First-principles data

* orthorhombic Rh2InP in Pmmn, (101) surface plane: DFT-r2SCAN electron work function 4.56 eV
* trigonal Tb5YN4 in P-3m1: DFT-PBEsol crystallographic density Dx 8.61 g/cm^3, decomposition energy ΔEd (compound minus competing phases) 35 meV/atom, DOS at EF 0.45 per eV per atom
* orthorhombic Cu2In6O5Br5 in Cmcm: DFT-r2SCAN atomic volume 22.6 Å³ per atom
* tetragonal NaAlO2 in I-42d: DFT-r2SCAN bulk modulus B0 85 GPa
* tetragonal Pa2Ru4ZnSn in P4/mmm: DFT-r2SCAN enthalpy of formation -0.41 eV/atom
* trigonal Mg2GaSbTe2 in P3m1: r2SCAN+rVV10 atomic volume 31.8 Å³ per atom
* orthorhombic In16O17 in Amm2, (100) surface plane: DFT-r2SCAN surface energy 0.71 J m-2
* orthorhombic Li6BP(PO4)2 in Imm2: r2SCAN with independent particles and HSE06's gap difference in optical absorption threshold between polarizations 2.00 eV, ε∞ (IPA) 3.88, photovoltaic efficiency limit for an absorber thickness of 500 nm 32.9 %, optical absorption coefficient α at 589 nm 6.99 per μm
* orthorhombic NaBaBr3 in Pnma: DFT-r2SCAN crystallographic density Dx 4.31 g/cm^3, decomposition energy ΔEd (compound minus competing phases) 33 meV/atom, energy of cohesion 3.64 eV/atom
* rhombohedral Zn2Sc2O5 in R3m: DFT-r2SCAN largest principal value of the r2SCAN BTE lattice thermal conductivity tensor at 300 K 11.79 W/(m K)
* monoclinic Au5Si3 in P2/m: DFT-r2SCAN theoretical Eg 0.00 eV
* orthorhombic CuBe2BS4 in Pmc2_1: DFT-r2SCAN (remark: without LO-TO splitting) highest-frequency Γ mode without LO–TO splitting 690 cm^-1
* CdAl2Te4 in Pmm2, (010) surface: r2SCAN+rVV10 surface energy 0.44 J m-2
* AgCuGa2Se4 in I-4: DFT-r2SCAN crystallographic density Dx 5.58 g/cm^3, decomposition energy ΔEd (compound minus competing phases) 11 meV/atom, energy of cohesion 3.36 eV/atom
* cubic Dy3Cu3Sb4 in I-43d: r2SCAN, quasi-harmonic to first order r²SCAN orientation-averaged coefficient of linear thermal expansion at 300 K 13.9 ppm/°C, linear thermal expansivity α averaged from 300 K to 1000 K using the r2SCAN meta-GGA 14.2 ppm/°C, average Grüneisen parameter at 300 K (r2SCAN) 1.88, (∂P/∂T)_V at 300 K (r2SCAN) 3.46 MPa/K
* trigonal Ti2NbCN2 in P-3m1: anisotropic Eliashberg theory in r2SCAN anisotropic Migdal–Eliashberg critical temperature Tc calculated with r²SCAN 7.6 K
* KCdCl3 in Pnma: r2SCAN+rVV10 crystallographic density Dx 3.42 g/cm^3, decomposition energy ΔEd (compound minus competing phases) -29 meV/atom, energy of cohesion 3.06 eV/atom; vs expt.: density 3.33 g/cm³ (E24)
* MgBe2S3 in P3m1: DFT-HSE06 theoretical minimum direct band gap 4.69 eV, crystallographic density Dx 2.27 g/cm^3
* GaVO4 in P-1: DFT-r2SCAN bulk modulus B0 166 GPa
* monoclinic PbLaBi3Nb2O11Te in P2_1/m: DFT-r2SCAN net magnetic moment μ 0.00 μ_B/atom
* orthorhombic Hf3MoC4 in Cmmm: DFT-r2SCAN crystallographic density Dx 11.91 g/cm^3, decomposition energy ΔEd (compound minus competing phases) 75 meV/atom, energy of cohesion 7.68 eV/atom, DOS at EF 0.37 per eV per atom
* monoclinic Bi4In6Ga6O21 in Cm: DFT-r2SCAN atomic volume 13.7 Å³ per atom
* rhombohedral CdInTeI in R3m: r2SCAN+rVV10 atomic volume 37.8 Å³ per atom
* BeSiB2N4 in I-4: DFT-r2SCAN modulus of rigidity 266 GPa, Young's modulus of elasticity 621 GPa